Simulation summary

## tetragonal GaSc3N4 [I4/mmm], (100) surface plane, 6.7 Å film
DFT-HSE06 results
ionization potential: 4.42 eV

## Zn5S2Te3 [R3m], (11-20) surface, 8.2 Å film
DFT-r2SCAN results
ionization potential: 5.69 eV

## tetragonal Zn2MgS2Se [I-4m2], (100) surface plane, 4.0 Å film
DFT-PBE results
ionization potential: 5.94 eV

## monoclinic PtSnSe4 [C2/m], freestanding sheet, 1 layer
PBE+D3(BJ) results
ionization potential: 5.42 eV

## monoclinic GeSi2C2Sn [Cm], (010) surface plane, 3.5 Å film
DFT-PBEsol results
ionization potential: 4.95 eV

## layered hexagonal AlN, (11-20) surface plane, 6.6 Å film
RPBE results
ionization potential: 4.76 eV
experimental value: AlN (P63mc): ionisation energy = 9.5 eV (air-exposed epitaxial film, unchanged after sputter and anneal, synchrotron ARUPS)

## trigonal AlGaTe2 [P3m1], freestanding sheet, 2 layers
PBE+D3(BJ) results
ionization potential: 5.17 eV

## trigonal Ga3As2Sb [P3m1], (11-20) surface plane, 4.2 Å film
DFT-PBE results
ionization potential: 5.11 eV

## ZrTiO4 [P2/c], (001) surface, 5.2 Å film
DFT (LDA) results
ionization potential: 6.35 eV

## BiScSb2Se2Te4, freestanding sheet
r²SCAN+rVV10 results
ionization potential: 5.45 eV

## monoclinic ZnMg4O5 [C2/m], (100) surface plane, 17.2 Å film
HSE06@PBE results
ionization potential: 5.66 eV

## trigonal Te, (0001) surface plane, 6.0 Å film
rSCAN results
ionization potential: 5.86 eV
experimental value: Te (P3121): ionisation energy = 4.9 eV (photoemission threshold)

## rhombohedral Cd5S3Se2 [R-3m], (11-20) surface plane, 4.0 Å film
DFT-PBE results
ionization potential: 5.38 eV

## β-SnF2 [P212121], (001) surface plane, 12.3 Å film
HSEsol results
ionization potential: 6.39 eV

## orthorhombic AlGaN2 [Pmn21], (100) surface plane, 4.8 Å film
DFT-PBE results
ionization potential: 5.45 eV

## trigonal AlIn2P2As [P3m1], (11-20) surface plane, 6.2 Å film
DFT-PBE results
ionization potential: 5.29 eV